- Be2Zr2SiB in P-62m: DFT (r2SCAN) average volume per atom 13.2 A^3/atom